Computed values

Task: estimate the PET-OMat-S (machine-learned potential) result for Ca2LaAu2 in P4/mbm.
Answer: E<sub>form</sub> -0.67 eV per atom

Q: What does HSE06 hybrid DFT give for Pb substituting for Si in beta-zirconium monosilicide in Cmcm, no. 63 (1/12 substitution)?
A: The electronic density of states near the Fermi level (within about 0.4 eV) is 0.282 states/eV per atom.

Task: estimate the TM result for the (0 1 0) surface plane of Ag1 Al1 Sr2 in P2<sub>1</sub>/m, no. 11 (film thickness 9.3 Å) (remark: doubtful: it includes the strain energy of another functional's geometry).
Answer: surface energy γ 0.75 J/m^2

Q: What does HSE06 hybrid DFT give for SnGeSiO6 in P312?
A: The V/N is 9.6 Å³ per atom.

Q: What does HSE06 hybrid DFT give for Cd substituting for Pd in Ge1 P1 Pd2 Sr1 in I4mm, no. 107 (1/10 substitution)?
A: The electronic density of states near the Fermi level (within about 0.4 eV) is 0.315 states/eV per atom.

Task: estimate the r2SCAN meta-GGA result for a neutral vacant O site (site 1 of 2) in tantalum dioxyfluoride (TaO<sub>2</sub>F) in Imma, no. 74 (supercell of 32 atoms) (remark: doubtful: the moment doesn't fit the electron count, so bands are partly filled on this k-mesh).
Answer: total magnetic moment per cell 1.113 Bohr magnetons and maximum spin magnetic moment on a single atom 0.080 Bohr magnetons

Task: estimate the LAK result for the (0 0 1) surface plane of thallium(I) chloride (TlCl) in Fm-3m, no. 225 (film thickness 12.7 Å).
Answer: EA 2.43 eV

Q: What does TASK give for a 2D form of bismuth selenoiodide (BiSeI) in P2<sub>1</sub>/m, no. 11 (3-layer-thick film)?
A: The E<sub>vac</sub> − E<sub>VBM</sub> is 6.36 eV.
Experiment gives BiSeI (Pnma) an ionisation energy of 6.3 eV (approximate; BiOI contamination observed on sample surface).